First-principles data

rhombohedral Sc₄Pd₂AgZn (R-3m); DFT-r2SCAN; E_form -0.61 eV atom⁻¹
HfZr5P6 (C2/m); DFT-r2SCAN; Fermi-level density of states g(E_F) in the presence of SOC 0.44 per eV per atom; cohesive energy including spin-orbit coupling 6.01 eV atom⁻¹
triclinic Y₄CoCr₃O₁₂ (P-1); r²SCAN+U; C11 318 GPa; C12 164 GPa; C13 124 GPa; C22 329 GPa; C23 132 GPa; C33 355 GPa
Cs2MnSnS4 (Fddd); DFT-HSE06; computed minimum direct band gap 3.16 eV; computed band gap with SOC 3.16 eV
orthorhombic K₈Bi₂Se (Immm); r²SCAN+rVV10; energy separation ΔE to the next valence band 0.01 eV
monoclinic C₁₇H₁₉NO₂S (Cc); r²SCAN+rVV10; electron occupation of the 2p subshell per nitrogen atom 3.7; band center ε_2p − E_VBM of occupied N states -6.69 eV; electron occupation of the 3p subshell per sulfur atom 3.8; band center ε_3p − E_VBM of occupied S states -3.27 eV
hexagonal Y₃PdGa₅ (P-62m); DFT-r2SCAN; smallest gallium–gallium separation d_min 2.68 Å; closest Pd–Ga contact distance 2.71 Å; closest Y–Pd contact distance 2.88 Å
trigonal Cs₃Ag₂SrBr₉ (P-3m1); r²SCAN+rVV10; mean Bader charge on cesium atoms 0.87 e; mean Bader charge on silver atoms 0.68 e; mean Bader charge on strontium atoms 1.54 e; mean Bader charge on bromine atoms -0.61 e
Li2HgZnF6 (R3); DFT-r2SCAN; closest Li–F contact distance 1.93 Å; closest Zn–F contact distance 2.00 Å; closest Hg–F contact distance 2.22 Å
La3Sc4Ga4 (Immm); DFT-r2SCAN; g(E_F) 0.64 per eV per atom
triclinic C₁₄H₂₄Cu₂O₁₈ (P-1); r²SCAN+rVV10; net magnetization 0.02 Bohr magnetons per atom
trigonal TbPuPBr₂ (P3m1); r²SCAN+rVV10; average volume per atom 27.6 Å³/atom